Calculated properties

Compound  Space group  Method  Remark  Formation enthalpy [eV per atom]
MoPt2Se4Te2  Cm  r2SCAN+rVV10  doubtful: it includes the strain energy of another functional's geometry  -0.34
NbPtSSe3  P3m1  r2SCAN  doubtful: it includes the strain energy of another functional's geometry  -0.73
Ga4BPAs4  Imm2  PET-MAD-S 1.6 (machine-learned potential)  -  -0.28
ordered MgW0.5Mo0.5  P4mm  MACE-MPA-0 (machine-learned potential)  -  0.25
SbAlPAs  Pmm2  rVV10  doubtful: it includes the strain energy of another functional's geometry  -0.02
ordered Mg0.5Cd0.5O  Pmmn  PBEsol  -  -1.89
TaWSi2  R-3m  rVV10  doubtful: it includes the strain energy of another functional's geometry  0.37
SrPdGa  P-62m  MS0  -  -0.59
Nb2Sn3Te10  C2/m  r2SCAN+D3(BJ)  -  -0.26
TiVO4  I-4m2  TPSS  doubtful: it includes the strain energy of another functional's geometry  -2.69
MoCu12  Im-3  r2SCAN  -  0.28
PdLi8  I4/mmm  HSE06  doubtful: it includes the strain energy of another functional's geometry  -0.15